Computed values

At the r2SCAN+U+rVV10 level, trigonal Mg2CoI6 (P-31m) shows a splitting between the top valence band and the next same-spin band of 0.00 eV.

At the r²SCAN level, cubic U4CoGa12 (Im-3m) shows a C11 of 187 GPa, a C12 of 54.4 GPa and a C44 of 80.8 GPa.